formula & space group & case & theory & result & expt. \\
\hline
4H-Ge & P63/mmc & (11-20) surface & r2SCAN meta-GGA & surface formation energy 1.11 J m-2 & Ge (Fd-3m): surface energy 1.06 J/m² ({111} implied) \\
triclinic Ni$_2$Al$_6$O$_{11}$ & P$\bar{1}$ & - & r2SCAN+U & elastic shear modulus 120.3 GPa; E-modulus 305 GPa & - \\
trigonal Fe$_9$F$_{31}$ & P$\bar{3}$m1 & - & r2SCAN+U & formation energy per atom -2.32 eV atom⁻¹ & - \\
tetragonal Na$_4$CdO$_3$ & I$\bar{4}$m2 & - & r2SCAN+rVV10 & ρ$_{calc}$ 3.64 g/cm³; E$_{compound}$ − E$_{competing}$ phases 97 meV/atom; cohesion energy 3.09 eV atom⁻¹ & - \\
rhombohedral PtGaSi & R$\bar{3}$m & - & r2SCAN meta-GGA & formation energy per atom -0.57 eV atom⁻¹ & - \\
hexagonal Co$_6$CuP$_4$ & P$\bar{6}$m2 & - & r2SCAN meta-GGA & bulk modulus B 228 GPa & - \\
rhombohedral AgSbTeSe & R3m & - & HSE06 hybrid DFT & calculated direct band gap 1.17 eV & - \\
MoGeBi & Pm & - & r2SCAN+rVV10 & cell volume per atom 22.4 Å^3/atom & - \\